{"formula": "Fe2PdAl2B2", "sg": "Cmmm", "case": "(100) surface, 4.3 Å film", "xc": "HISS", "remark": "doubtful: it includes the strain energy of another functional's geometry", "γ_surf [J m⁻²]": 2.46}
{"formula": "Al₄NiSc", "sg": "#11", "case": "(110)-oriented surface, t_film = 7.6 Å", "xc": "PBEsol", "γ_surf [J m⁻²]": 1.77}
{"formula": "SrGeF6", "sg": "Fm-3m", "case": "(110) surface, 14.9 Å film", "xc": "r2SCAN", "γ_surf [J m⁻²]": 0.58}
{"formula": "Co₃Si₄Zr₂", "sg": "#64", "case": "(110)-oriented surface, t_film = 9.6 Å", "xc": "HSE12", "remark": "doubtful: it includes the strain energy of another functional's geometry", "γ_surf [J m⁻²]": 2.52}
{"formula": "Ga₅Rh₆Sc", "sg": "#65", "case": "(010)-oriented surface, t_film = 6.4 Å", "xc": "PBEsol", "γ_surf [J m⁻²]": 1.73}
{"formula": "orthorhombic IrSi", "case": "(010)-oriented surface, t_film = 9.7 Å", "xc": "SevenNet-l3i5 (machine-learned potential)", "γ_surf [J m⁻²]": 1.48}
{"formula": "FeNb₂V₃", "sg": "#194", "case": "(10-10)-oriented surface, t_film = 4.3 Å", "xc": "r2SCAN", "γ_surf [J m⁻²]": 2.88}
{"formula": "Ag₂Mg₄Sr", "sg": "#136", "case": "(001)-oriented surface, t_film = 4.6 Å", "xc": "SCAN+rVV10", "remark": "doubtful: it includes the strain energy of another functional's geometry", "γ_surf [J m⁻²]": 0.93}
{"formula": "Sc3TaNb2C6", "sg": "C2/m", "case": "(010) surface, 9.5 Å film", "xc": "vdW-DF2", "remark": "doubtful: it includes the strain energy of another functional's geometry", "γ_surf [J m⁻²]": 2.65}
{"formula": "TiRh6Al5", "sg": "Cmmm", "case": "(010) surface, 19.0 Å film", "xc": "r2SCAN", "γ_surf [J m⁻²]": 1.81}
{"formula": "Cu₃Ni₂Pt", "sg": "#8", "case": "(010)-oriented surface, t_film = 3.9 Å", "xc": "HSE03", "remark": "doubtful: it includes the strain energy of another functional's geometry", "γ_surf [J m⁻²]": 1.32}
{"formula": "Co₂SiZn", "sg": "#123", "case": "(110)-oriented surface, t_film = 15.2 Å", "xc": "r²SCAN+rVV10", "γ_surf [J m⁻²]": 2.36}
{"formula": "Pd4AuSn", "sg": "C2/m", "case": "(100) surface, 16.7 Å film", "xc": "rev-vdW-DF2", "remark": "doubtful: it includes the strain energy of another functional's geometry", "γ_surf [J m⁻²]": 1.66}
{"formula": "Ir₂Nb", "sg": "#141", "case": "(001)-oriented surface, t_film = 18.0 Å", "xc": "PET-OMat-S (machine-learned potential)", "γ_surf [J m⁻²]": 2.81}
{"formula": "Ag₅MgPd₆", "sg": "#65", "case": "(010)-oriented surface, t_film = 6.0 Å", "xc": "HSE06", "remark": "doubtful: it includes the strain energy of another functional's geometry", "γ_surf [J m⁻²]": 1.09}
{"formula": "Au₂NiZn₃", "sg": "#123", "case": "(101)-oriented surface, t_film = 8.6 Å", "xc": "WC", "remark": "doubtful: it includes the strain energy of another functional's geometry", "γ_surf [J m⁻²]": 1.32}
{"formula": "AsLiSn", "sg": "#166", "case": "(10-11)-oriented surface, t_film = 14.4 Å", "xc": "PBEsol", "γ_surf [J m⁻²]": 0.40}
{"formula": "MoZn3", "sg": "P63/mmc", "case": "(0001) surface, 6.6 Å film", "xc": "SG4", "remark": "doubtful: it includes the strain energy of another functional's geometry", "γ_surf [J m⁻²]": 1.93}
{"formula": "β-CN₂Sr", "case": "(10-10)-oriented surface, t_film = 4.6 Å", "xc": "HSE06", "γ_surf [J m⁻²]": 0.95}
{"formula": "anti-CdCl2-type Cs₂O", "sg": "#166", "case": "(11-20)-oriented surface, t_film = 12.4 Å", "xc": "SevenNet-l3i5 (machine-learned potential)", "γ_surf [J m⁻²]": 0.22}
{"formula": "SrZn2F6", "sg": "C2/m", "case": "(010) surface, 6.0 Å film", "xc": "N12", "remark": "doubtful: it includes the strain energy of another functional's geometry", "γ_surf [J m⁻²]": 0.42}
{"formula": "Mo₅V₂", "sg": "#12", "case": "(001)-oriented surface, t_film = 13.6 Å", "xc": "MACE-MPA-0 (machine-learned potential)", "γ_surf [J m⁻²]": 3.41}
{"formula": "TiW₈", "sg": "#139", "case": "(110)-oriented surface, t_film = 13.4 Å", "xc": "PBEsol", "γ_surf [J m⁻²]": 3.48}
{"formula": "Sn₅Te₆", "sg": "#12", "case": "(110)-oriented surface, t_film = 18.6 Å", "xc": "WC", "remark": "doubtful: it includes the strain energy of another functional's geometry", "γ_surf [J m⁻²]": 0.31}
{"formula": "Br₄HK₅", "sg": "#139", "case": "(001)-oriented surface, t_film = 16.0 Å", "xc": "PET-OMat-S+D3(BJ) (machine-learned potential)", "γ_surf [J m⁻²]": 0.20}
{"formula": "Ba₂PdPt", "sg": "#11", "case": "(100)-oriented surface, t_film = 5.7 Å", "xc": "r2SCAN", "γ_surf [J m⁻²]": 0.44}
{"formula": "SnO2", "sg": "Pnma", "case": "(001) surface, 16.9 Å film", "xc": "PBEsol+D3", "remark": "doubtful: it includes the strain energy of another functional's geometry", "γ_surf [J m⁻²]": 0.95}
{"formula": "Ca₃Pd₄Zr", "sg": "#123", "case": "(110)-oriented surface, t_film = 7.2 Å", "xc": "HSE06", "remark": "doubtful: it includes the strain energy of another functional's geometry", "γ_surf [J m⁻²]": 0.85}
{"formula": "CuGeO₃", "sg": "#14", "case": "(010)-oriented surface, t_film = 6.8 Å", "xc": "HSE06", "γ_surf [J m⁻²]": 0.94}
{"formula": "Pt₂Sn", "sg": "#139", "case": "(100)-oriented surface, t_film = 7.8 Å", "xc": "PBEsol", "γ_surf [J m⁻²]": 1.53}
{"formula": "Al₃Rh", "sg": "#194", "case": "(11-20)-oriented surface, t_film = 6.4 Å", "xc": "HSE06", "remark": "doubtful: it includes the strain energy of another functional's geometry", "γ_surf [J m⁻²]": 1.40}
{"formula": "IrNi₂", "sg": "#139", "case": "(001)-oriented surface, t_film = 15.4 Å", "xc": "PBEsol", "γ_surf [J m⁻²]": 2.47}